Calculated properties

Within harmonic transition-state theory on RPBE//rev-vdW-DF2, Ta(CH3O)5(NH2)(a) + H(a) → Ta(CH3O)4(NH2)(a) + CH3OH(a) on an ε-TaN(10-11) slab terminated by N atoms (remark: a bond is so stretched that an adsorbate may be little more than its pieces) is found to have a log₁₀(k_−1/s⁻¹), reverse step, per site with θ = 1 for each reacting adsorbate, T = 300 °C of -3.5.

the reaction Ru(chd)(CO)* → Ru(chd)* + CO* on Ru/Si-terminated CsCl-type RuSi(110) precovered with 14.4 Si per nm² (0.97 nm² cell, chd: 1,3-cyclohexadiene) was studied in harmonic transition-state theory on RPBE//rev-vdW-DF2 (remark: the surface itself rearranges; an adsorbed state may be short-lived; the saddle has no imaginary mode on a rigid slab), where its log₁₀(k_−1/s⁻¹), reverse step, per site with θ = 1 for each reacting adsorbate, T = 300 °C equals 4.9.

Within harmonic transition-state theory on RPBE//rev-vdW-DF2, the reaction MoHCp2* → MoCp2* + H* on Si-terminated Mo3Si(110) (remark: an adsorbate's ring lies on the surface, and has nearly left its metal) is found to have a log₁₀(k_−1/s⁻¹), reverse step, per site with θ = 1 for each reacting adsorbate, T = 300 °C of 13.1.

Within harmonic transition-state theory on r²SCAN+rVV10//rev-vdW-DF2, the reaction IrCl(CO)* → IrCl* + CO* on Si-terminated IrSi(011) (axes b < a < c) precovered with 2.5 Cl per nm² (1.57 nm² cell) (remark: the same calculation in rev-vdW-DF2 missed its lab check on clean surfaces' barriers) is found to have a log₁₀(k_−1/s⁻¹), reverse step, per site with θ = 1 for each reacting adsorbate, T = 300 °C of 8.1.

Within harmonic transition-state theory on RPBE//rev-vdW-DF2, the splitting of surface-bound SiH4 into surface-bound SiH3 and H on the Ni/Si-terminated (111) face of NiSi already carrying 8.6 CO adsorbates per square nanometer (1.16 nm² cell) (remark: the surface itself rearranges; the layer rearranges into a higher form than its reference, and a lower one may exist; the barrier may be too low, as DFT didn't follow the whole path) is found to have a log₁₀(k_−1/s⁻¹), reverse step, per site with θ = 1 for each reacting adsorbate, T = 300 °C of -5.4 and a common logarithm of the reaction probability per surface collision from the gas phase at 300 °C, layer blocking not included of -19.9.

Within harmonic transition-state theory on optB88-vdW//rev-vdW-DF2, the reaction Co(tmeda)Cl2* + Si* → Co(tmeda)Cl* + SiCl* on Si-terminated CoSi2(111) (tmeda: tetramethylethylenediamine) (remark: the same calculation in rev-vdW-DF2 missed its lab check on barriers; the barrier may be too low, as DFT didn't follow the whole path) is found to have a log₁₀(k_−1/s⁻¹), reverse step, per site with θ = 1 for each reacting adsorbate, T = 300 °C of 7.2.

Within harmonic transition-state theory on rev-vdW-DF2, SiH4* → SiH3* + H* on Ru(10-15) precovered with 8.9 O/nm² (1.35 nm² cell) (remark: this method missed its lab check on clean surfaces' barriers; the layer rearranges into a higher form than its reference, and a lower one may exist; the search may have missed a lower arrangement of the layer; the saddle is mainly another motion than the bond's breaking) is found to have a log₁₀(k_−1/s⁻¹), reverse step, per site with θ = 1 for each reacting adsorbate, T = 300 °C of 3.9 and a common logarithm of the reaction probability per surface collision from the gas phase at 300 °C, layer blocking not included of 0.0.

the step from cyclo[CH(O)CHCHCHCHCH]* and O* (initial state) to cyclo[CCHCHCH(O)CHCH]* and OH* (final state) on the Ir(100) facet was studied in harmonic transition-state theory on RPBE//rev-vdW-DF2 (remark: the barrier may be too low, as DFT didn't follow the whole path), where its log₁₀(k_−1/s⁻¹), reverse step, per site with θ = 1 for each reacting adsorbate, T = 300 °C equals 2.5.

the reaction MoCpCl2* → MoCpCl* + Cl* on Mo(110) was studied in harmonic transition-state theory on optB88-vdW//rev-vdW-DF2 (remark: the same calculation in rev-vdW-DF2 missed its lab check on barriers; an adsorbate's ring lies on the surface, and has nearly left its metal; the saddle has no imaginary mode on a rigid slab; the saddle is mainly another motion than the bond's breaking), where its log₁₀(k_−1/s⁻¹), reverse step, per site with θ = 1 for each reacting adsorbate, T = 300 °C equals 4.3.

the reaction Si2H6* + I* → SiH3SiH2* + HI* on Si-terminated NbSi2(10-12) precovered with 5.2 I per nm² (1.53 nm² cell) was studied in harmonic transition-state theory on RPBE//rev-vdW-DF2 (remark: the layer rearranges into a higher form than its reference, and a lower one may exist; the barrier may be too high, as the path starts above the reactants' lowest state), where its log₁₀(k_−1/s⁻¹), reverse step, per site with θ = 1 for each reacting adsorbate, T = 300 °C equals -13.2.

the reaction Al(CH3CH(CH2)CH3)3* → Al(CH3CH(CH2)CH3)2* + CH3CH(CH2)CH3* on Al/Cu-terminated θ-CuAl2(101) was studied in harmonic transition-state theory on RPBE//rev-vdW-DF2, where its log₁₀(k_−1/s⁻¹), reverse step, per site with θ = 1 for each reacting adsorbate, T = 300 °C equals 2.9 and its log₁₀ of the surface reaction probability per collision from the gas phase at 300 °C equals -12.5.

Within harmonic transition-state theory on optB88-vdW//rev-vdW-DF2, the reaction Zr(C2H5)CpCl2* + H* → ZrCpCl2* + C2H6* on Al-terminated D023-ZrAl3(110) (remark: the same calculation in rev-vdW-DF2 missed its lab check on barriers; the barrier may be far too high, as the path may not begin at the reactant's lowest pose; the path may not begin at the reactant's pose) is found to have a log₁₀(k_−1/s⁻¹), reverse step, per site with θ = 1 for each reacting adsorbate, T = 300 °C of -1.1.

I loss from cyclic CH(SiI)CHCHCHCH* to cyclic CH(Si)CHCHCHCH* and adsorbed I on Si-terminated Mo5Si3(110) was studied in harmonic transition-state theory on r²SCAN+rVV10//rev-vdW-DF2 (remark: the same calculation in rev-vdW-DF2 missed its lab check on barriers; the barrier may be far too high, as the path may not begin at the reactant's lowest pose), where its log₁₀(k_−1/s⁻¹), reverse step, per site with θ = 1 for each reacting adsorbate, T = 300 °C equals 2.2.

Within harmonic transition-state theory on rev-vdW-DF2, the elementary step CH2C(O)CHCCH* → CH2CCHCCH* + O* over Al/Ir-terminated IrAl(110) with 11.7 Al adatoms per nm² (1.02 nm² cell) (remark: this method missed its lab check on clean surfaces' barriers; the surface itself rearranges; an adsorbed state may be short-lived) is found to have a log₁₀(k_−1/s⁻¹), reverse step, per site with θ = 1 for each reacting adsorbate, T = 300 °C of -4.6.

the reaction Ni(tmeda)(C2H5)Cl* → Ni(tmeda)(C2H4)Cl* + H* on Al-terminated Ni2Al3(10-11) (tmeda: tetramethylethylenediamine) was studied in harmonic transition-state theory on r²SCAN+rVV10//rev-vdW-DF2 (remark: the same calculation in rev-vdW-DF2 missed its lab check on barriers; further bonds break past the saddle), where its log₁₀(k_−1/s⁻¹), reverse step, per site with θ = 1 for each reacting adsorbate, T = 300 °C equals 2.1.

Within harmonic transition-state theory on r²SCAN+rVV10//rev-vdW-DF2, the reaction Rh(EtCp)(cod)* + O* → Rh(cyclo[CH2CH2CHCHCH2CHCHCH])(EtCp)* + OH* on Rh(100) (cod: 1,5-cyclooctadiene) (remark: the same calculation in rev-vdW-DF2 missed its lab check on barriers; a bond is so stretched that an adsorbate may be little more than its pieces; a lower path, on which other bonds change too, may exist) is found to have a log₁₀(k_−1/s⁻¹), reverse step, per site with θ = 1 for each reacting adsorbate, T = 300 °C of -20.0.

the surface reaction Si2H6(ads) → 2 SiH3(ads) on the Si-terminated (210) face of HfSi (lattice parameters b < c < a) was studied in harmonic transition-state theory on rev-vdW-DF2 (remark: this method missed its lab check on barriers), where its log₁₀(k_−1/s⁻¹), reverse step, per site with θ = 1 for each reacting adsorbate, T = 300 °C equals 7.2 and its log₁₀ of the surface reaction probability per collision from the gas phase at 300 °C equals 0.0.

Within harmonic transition-state theory on optB88-vdW//rev-vdW-DF2, the reaction Ni(CO)4* → Ni(CO)3* + CO* on Si-terminated NiSi2(111) precovered with 15.6 Ni per nm² (1.15 nm² cell) (remark: the same calculation in rev-vdW-DF2 missed its lab check on clean surfaces' barriers; the saddle is mainly another motion than the bond's breaking) is found to have a log₁₀(k_−1/s⁻¹), reverse step, per site with θ = 1 for each reacting adsorbate, T = 300 °C of -12.0 and a log₁₀ of the surface reaction probability per collision from the gas phase at 300 °C of 0.0.

Within harmonic transition-state theory on optB88-vdW//rev-vdW-DF2, the reaction Ni(CH2CHCH2)(Cp)* → Ni(cyclo[CCHCHCHCH])(CH2CHCH2)* + H* on Al/Ni-terminated NiAl(110) precovered with 0.6 Ni(Cp) per nm² (1.64 nm² cell) (remark: the same calculation in rev-vdW-DF2 missed its lab check on clean surfaces' barriers; an adsorbate's ring lies on the surface, and has nearly left its metal; DFT didn't follow the whole path) is found to have a log₁₀(k_−1/s⁻¹), reverse step, per site with θ = 1 for each reacting adsorbate, T = 300 °C of 0.8.

Within harmonic transition-state theory on rev-vdW-DF2, the reaction Si3H8* → SiH3SiH2SiH2* + H* on Si-terminated MnP-type RhSi(011) (axes b < a < c) precovered with 4.4 CH2CHCH2 per nm² (1.58 nm² cell) (remark: this method missed its lab check on clean surfaces' barriers; a bond is so stretched that an adsorbate may be little more than its pieces; the layer rearranges into a higher form than its reference, and a lower one may exist) is found to have a log₁₀(k_−1/s⁻¹), reverse step, per site with θ = 1 for each reacting adsorbate, T = 300 °C of -11.2.

Within harmonic transition-state theory on RPBE//rev-vdW-DF2, the reaction Hf(CH3O)(MeCp)2(CH3)* → Hf(CH3O)(MeCp)(CH3)* + (MeCp)* on Hf/N-terminated HfN(100) (remark: only an estimate, as no saddle converged) is found to have a log₁₀(k_−1/s⁻¹), reverse step, per site with θ = 1 for each reacting adsorbate, T = 300 °C of 1.2 and a log₁₀ of the surface reaction probability per collision from the gas phase at 300 °C of -11.3.